{"formula": "electron-attachment-induced fragmentation of vapor-phase MoCl(OH) into Mo(OH)⁻ and neutral Cl", "xc": "B2GP-PLYP-D3(BJ)//ωB97X-D3(BJ)", "remark": "not checked against measurements", "thermochemical threshold at 0 K [eV]": 3.64}
{"formula": "β-Si3N4(0001) surface with 6.0 NH2 and 6.0 NH groups per nm²", "case": "Al atom (in C4H10AlO; bonded to O and C, and to 3 N of the surface) of the adsorbed product of the step N-H* + AlMe2(OiPr) → N-AlMe(OiPr)* + CH4, coverage = 0.67/nm2", "xc": "PBEsol ΔSCF on r²SCAN+rVV10 geometries", "remark": "not checked against measurements; the product may have lower forms", "shift in aluminum 2p3/2 binding energy from that of aluminum bonded to O and 2 C in dimethylaluminium isopropoxide vapour [eV]": -2.28}